1. TbPtSn (Pnma): r²SCAN lightness in the CIE L*a*b* color space 72, CIELAB a* 3, CIELAB b* 4, C* 5
2. orthorhombic Y3MgIn2 (Cmmm, #65): r²SCAN lightness in the CIE L*a*b* color space 81, CIELAB a* 0.00, CIELAB b* 1, C* 1
3. cubic LaAgAuSn (F-43m, #216): r²SCAN lightness in the CIE L*a*b* color space 79, CIELAB a* 5, CIELAB b* 10, C* 11
4. monoclinic Ca2Y3Te6 (C2/m, #12): r2SCAN+rVV10 lightness in the CIE L*a*b* color space 58, CIELAB a* -3, CIELAB b* -12, C* 12
5. tetragonal Mg2ZnIn (P4/mmm, #123): r²SCAN lightness in the CIE L*a*b* color space 93, CIELAB a* -3, CIELAB b* -2, C* 4
6. monoclinic La3Al2Ge4 (C2/m, #12): r²SCAN lightness in the CIE L*a*b* color space 77, CIELAB a* 2, CIELAB b* 2, C* 3
7. orthorhombic BaMg5Ge2 (Immm, #71): r²SCAN lightness in the CIE L*a*b* color space 79, CIELAB a* -1, CIELAB b* -3, C* 3
8. orthorhombic Hg2SnI2 (Cmmm, #65): r2SCAN+rVV10 lightness in the CIE L*a*b* color space 70, CIELAB a* -3, CIELAB b* 4, C* 5
9. tetragonal Ca2PdSi2 (P4/mbm, #127): r²SCAN lightness in the CIE L*a*b* color space 76, CIELAB a* 4, CIELAB b* -7, C* 8
10. hexagonal LaNi3Al2 (P6/mmm, #191): r²SCAN lightness in the CIE L*a*b* color space 73, CIELAB a* 10, CIELAB b* 0.00, C* 10
11. rhombohedral Sr2Ag12In5 (R-3m, #166): r²SCAN lightness in the CIE L*a*b* color space 90, CIELAB a* 0.00, CIELAB b* 10, C* 10
12. tetragonal Ba2AgZn4Al3 (P-4m2, #115): r²SCAN lightness in the CIE L*a*b* color space 80, CIELAB a* 2, CIELAB b* 4, C* 4
13. TiVCr (I4mm): r²SCAN lightness in the CIE L*a*b* color space 77, CIELAB a* 2, CIELAB b* 1, C* 2
14. orthorhombic Ti4Nb4Ru (Fmmm, #69): r²SCAN lightness in the CIE L*a*b* color space 80, CIELAB a* 0.00, CIELAB b* 2, C* 2
15. tetragonal ScCu2Al2 (I4/mmm, #139): r²SCAN lightness in the CIE L*a*b* color space 78, CIELAB a* 2, CIELAB b* 4, C* 5
16. cubic La3ZnN (Pm-3m, #221): r2SCAN+rVV10 lightness in the CIE L*a*b* color space 82, CIELAB a* -2, CIELAB b* 5, C* 6
17. tetragonal HfCoBC (P4/nmm, #129): r²SCAN lightness in the CIE L*a*b* color space 77, CIELAB a* 1, CIELAB b* 5, C* 5
18. hexagonal TiCuIn (P6_3/mmc, #194): r²SCAN lightness in the CIE L*a*b* color space 75, CIELAB a* -2, CIELAB b* 8, C* 8
19. La2SbSe5 (Pbam): r2SCAN+rVV10 lightness in the CIE L*a*b* color space 69, CIELAB a* -3, CIELAB b* 4, C* 5
20. rhombohedral Mg2Ir3Si (R-3m, #166): r²SCAN lightness in the CIE L*a*b* color space 80, CIELAB a* 0.00, CIELAB b* 1, C* 1
21. orthorhombic La2PdCuZn4 (Amm2, #38): r²SCAN lightness in the CIE L*a*b* color space 82, CIELAB a* -4, CIELAB b* 4, C* 5
22. Ba2Au4ZnSi3 (P-4m2): r²SCAN lightness in the CIE L*a*b* color space 80, CIELAB a* -4, CIELAB b* 6, C* 7
23. tetragonal Tm2Ni2Sn (P4/mbm, #127): r²SCAN lightness in the CIE L*a*b* color space 79, CIELAB a* 2, CIELAB b* 3, C* 4
24. monoclinic Sr2Pt2Ge (C2/c, #15): r²SCAN lightness in the CIE L*a*b* color space 77, CIELAB a* 1, CIELAB b* 5, C* 6